[HSE06 on r2SCAN geometries] Si (space group No. 227), Cr_i at the interstitial-type Frank partial, Burgers vector 1/3⟨111⟩, line along ⟨110⟩, fault plane (111), core structure: 5/7 ring, with every atom fourfold, one defect per 15.4 Å of line (remark: the same calculation in r2SCAN missed its lab check): binding energy to the dislocation in charge state +1 (positive = attractive) = 0.49 eV